Formula  System  Theory  Largest harmonic wavenumber [1/cm]
[Mg(C2H5O7P2)(H2O)4]- (solvent: water)  octahedral, singlet, ligand bound by 2 phosphoryl O, protonated at alcohol O and phosphoryl O; ligand, in any protonation state: 1-hydroxyethane-1,1-diphosphonate  B3LYP-D4/C-PCM with no outer waters  3841